First-principles data

Formula	Symmetry	Case	Method	Remark	Result
an isolated pair of neutral N and La atoms	-	lowest electronic state found, relative to the separate atoms	scalar-relativistic MP2	not checked against measurements	interatomic potential energy U(r) at r = 0.5 Å 778.8 eV; interatomic potential energy U(r) at r = 0.6 Å 442.6 eV; interatomic potential energy U(r) at r = 0.7 Å 268.3 eV; interatomic potential energy U(r) at r = 0.8 Å 167.0 eV; interatomic potential energy U(r) at r = 0.9 Å 101.8 eV; interatomic potential energy U(r) at r = 1 Å 58.99 eV
hexagonal GaN	-	Ga vacancy defect (VGa), net spin 0 μB at charge +1 and 1 μB at charge 0, in a metastable form at charge 0	DD-r2SCAN	the spin is unsure; may be a broken-symmetry spin state; other motions may carry the capture; such barriers missed their lab check, and real ones can be far lower	activation barrier for capture of an electron at charge +1, Marcus model 1.65 eV
C2H2 adsorbed on amorphous SiO2 with 4.1 OH per nm²	-	coverage 0.69 per nm², reacted: 1 of its C on 1 O, 1 of its C on 1 Si, inserted into a surface bond, and in the surface 1 Si-O bond opened	HSE06-D3//r2SCAN+rVV10	the same calculation in r2SCAN+rVV10 missed its lab check; one small patch, and a learned potential made the glass; the surface is metastable, as it has a lower form; other products may be lower	reaction energy for chemisorption from the gas, with reaction at the surface (negative = exothermic) -1.47 eV
substitution equilibrium [Al(H₂O)₆]³⁺ + Br⁻ ⇄ [AlBr(H₂O)₅]²⁺ + H₂O in aqueous medium	-	-	ωB97M-V/SMD//B3LYP-D4 with 12 explicit outer waters	this method missed its lab check; the method's mean absolute error on like measurements is 1.8 log units	log10 of the association constant at 25 °C -6.9; standard reaction Gibbs energy at 25 °C 39.4 kJ mol⁻¹
the gas-phase dissociation NOI → NO + I	-	-	PBE0-D3(BJ)//ωB97X-D3(BJ)	not checked against measurements	BDE at 0 K 0.74 eV
the reaction Al(N(CH3)2)3Br* → Al(N(CH3)2)2Br* + N(CH3)2* on Al/Sc-terminated Al3Sc(111)	-	-	optB88-vdW//rev-vdW-DF2	this method puts whole depositions too far uphill	reaction energy E_rxn, non-interacting separate adsorbates 0.01 eV
rutile modification of TiO₂	-	(100) film strained 25% of the way to the lattice of RuO2, space group Pnnm	DFT (LDA)	not checked against measurements	calculated band gap Eg 1.81 eV
low-density non-crystalline InGaZnO₄ (mass density 5.24 g/cm³)	-	24 Ga atoms, defect-free, quenched sample 3	LAK on r2SCAN geometries	such values missed their lab check; a learned potential made the glass	average magnitude of the ⁷¹Ga quadrupole coupling constant C_Q over all Ga atoms 16.8 MHz; mean absolute value of C_Q (eQV_zz/h) for ⁷¹Ga in the 21 GaO4 units 17.0 MHz; mean absolute value of C_Q (eQV_zz/h) for ⁷¹Ga in the 3 GaO5 units 14.8 MHz
formation of [Mn(C₆H₅O₇)(H₂O)₄]⁻ from [Mn(H₂O)₆]²⁺ and C₆H₅O₇³⁻ with release of 2 H₂O in aqueous solution	-	ligand, in any protonation state: citrate	r2SCAN-D4/SMD//B3LYP-D4 with no outer waters	the same calculation in ωB97M-V/SMD missed its lab check; the method's mean absolute error on like measurements is 8.8 log units	log10 of the association constant at 25 °C 15.8
SiCl₃CH₂CHCH₂* → SiCl₂CH₂CHCH₂* + Cl* on the Si-terminated CoSi₂(111) surface	-	-	harmonic transition-state theory on RPBE//rev-vdW-DF2	-	log10 kb (s⁻¹ per site, unit coverages) at 300 °C -3.1; log10 of the reactive uptake coefficient per gas-surface collision at T = 300 °C -23.4
anatase TiO2 with 1 Ce for Ti in 16 formula units	-	stress-free, space group C2	DD-PBE0 on r2SCAN+rVV10 geometries	not checked against measurements	calculated band gap Eg 3.46 eV
the second intermediate in the aqueous oxidation of the Si-Ge bond of SiH(GeH3)(OH)-GeH3 (a cluster model of SiGe) by peracetic acid	-	3 further explicit waters, etchant at 1 mol/L, multistep oxidation; at this point: adduct	B3LYP-D4/C-PCM	-	Si(central)–Ge(leaving) bond length 2.387 Å
(0001) face of bare cobalt	-	ordered monolayer of the phosphonic acid C4H11O3P (R-PO(OH)2 → RPO3* + H2, R = butyl), 4.76 molecules per nm², 1 per cell	rev-vdW-DF2	-	tail gauche bond count 0 per cell; mean number of surface anchoring bonds 6 per molecule; mean molecule–substrate oxygen–cobalt bond distance 2.10 Å
vacant Si site on the Si-terminated (101̄0) facet of TaSi₂ in the C40 structure	-	top atoms shifted to the lowest form found in the cut's own cell	r2SCAN + transition-state theory with r2SCAN vibrations	this method missed its lab check on pure metals' adatoms; a lower form of the defect may exist; this form of the face wouldn't be stable in equilibrium	decimal logarithm of the defect diffusivity in cm²/s for surface migration across [010] at 300 °C -20.1; log10(δD_s / cm³ s⁻¹) at 100 °C across [010], stoichiometric crystal -42.7; log10(δD_s / cm³ s⁻¹) at 300 °C across [010], stoichiometric crystal -30.8; log10(δD_s / cm³ s⁻¹) at 400 °C across [010], stoichiometric crystal -27.5
Mo	Im3̄m	free-standing wire, 1.26 nm across and running along [100],, 25 atoms per repeat	PBEsol on rescaled r2SCAN geometries	-	Fermi-level DOS per atom 1.06 states/(eV atom)
aqueous-phase attack of the HF₂⁻ ion that cleaves the Si–N bond of SiF₃-N(SiH₃)₂ (a cluster representing silicon nitride)	-	3 further explicit waters, etchant at 1 mol/L, associative path	r2SCAN-D4/SMD//B3LYP-D4	this method missed its lab check; ωB97M-V's Si-N barriers are far below those from measured etch rates	Gibbs free energy of activation ΔG‡ at 25 °C for the greatest climb from the reactants or any previously reached minimum 25.4 kJ mol⁻¹; lg(k/s⁻¹) per bond from Eyring theory at 25 °C and c(etchant) = 1 mol/L 8.4
GeAsSe	Pnna	interstitial F	r2SCAN+rVV10 with HSE06 band edges	a lower state may be missing	highest stable charge q 1 e; minimum stable charge q_min -1 e
Ir	Fm3̄m	silver replacing iridium at the intrinsic stacking fault on the (111) plane	DFT-r2SCAN	not checked against measurements	segregation energy at the site closest to the fault plane (negative = bound) -0.272 eV
gaseous SiH2FI	-	name: fluoroiodosilane	ωB97X-D3(BJ)	-	H-Si-I bond angle 109 degrees
Nb₃Al	Pm3̄n	vacancy-mediated Nb self-diffusion jump, 3.18 Å jump with fractional vector -0.25, 0.5, -0.25	PBEsol + a wind-force scattering model	the same calculation in r2SCAN missed its lab check; the lattice has imaginary phonons in one or more functionals; its sign is often wrong in transition metals	electron-wind coefficient K = Z*_wind ρ for current along the jump (negative for a push along the electron flow) -58 uOhm cm
o-Hf₀.₅Zr₀.₅O₂ (Pca2₁, polar)	-	(101) film at +2% biaxial strain, one quasi-random Hf16Zr16O64 cell	r2SCAN+rVV10	not checked against measurements	average clamped static dielectric constant 25.3; ε⊥ (static, normal to the film plane, fixed strain) 22.9; average high-frequency dielectric constant ε∞ 4.90; ε11^S (static, a = long axis) 20.9; clamped static relative permittivity along b 28.6; static dielectric constant along the polar c axis at fixed strain 26.5
SiCl₃F/PtSi(011), Si-terminated, axes b < a < c	-	-	detailed balance with unit sticking on r2SCAN+rVV10//rev-vdW-DF2	the same calculation in rev-vdW-DF2 missed its lab check on binding energies	desorption rate constant at 200 °C, log10(k/s⁻¹) 12.2; desorption rate constant at 300 °C, log10(k/s⁻¹) 12.8; desorption rate constant at 400 °C, log10(k/s⁻¹) 13.2
Cu₂O(100) with 5.6×10¹⁴ cm⁻² bridging OH (copper native oxide model)	-	HfCl4 adsorbed on a full inhibitor layer of acetic acid (bound by AcOH + OH* → C2H3O2* + H2O; 5.6 per nm²), less one molecule per cell,, 1.43 nm² cell, gas at 10 Pa	transition-state theory on optB88-vdW//r2SCAN+rVV10	not checked against measurements; with estimated vibrations	common logarithm of the fraction of sites occupied by the intact molecule at equilibrium at 250 °C, disregarding reactions 0.0
gas-phase reaction Rh(EtCp)(CO)2 + H2 → RhH(CO)2 + EtCpH	-	-	ωB97M(2)//PBE0-D3(BJ)	not checked against measurements	ΔH_298K for the reaction 210.1 kJ mol⁻¹